Computed values

GaN, interstitial F atom next to substitutional Ca on the Ga site (F(i)–Ca(Ga)), charge -1, spin 1/2, about C1 symmetry, nucleus: Ga with 4 N at 1.95 to 2.04 Å and 1 F at 2.00 Å, 2.04 Å from the atom with the most spin; DD-PBE0 on HSE06 geometries; ⁶⁹Ga nuclear quadrupole coupling eQV_zz/h 23.5 MHz; Voronoi spin population of the atom -0.005 electrons
β-Ga2O3, substitutional Mg on the Ga site next to substitutional Cl on the O site (Mg(Ga)–Cl(O)), charge +1, spin 1/2, on the O site with 3 Ga at a mean 1.91 Å and the Ga site with 6 O at a mean 2.00 Å, about C1 symmetry, nucleus: Ga with 6 O at 1.93 to 2.09 Å, 2.09 Å from the atom with the most spin; HSE06; ⁶⁹Ga nuclear quadrupole coupling eQV_zz/h 17.6 MHz; EFG asymmetry parameter η 0.09; Voronoi spin population of the atom -0.006 electrons; PAW-sphere s spin population of the atom -0.003 electrons; p-orbital spin population in the atom's PAW sphere -0.005 electrons; d-projected spin magnetization within the atom's PAW sphere -0.001 electrons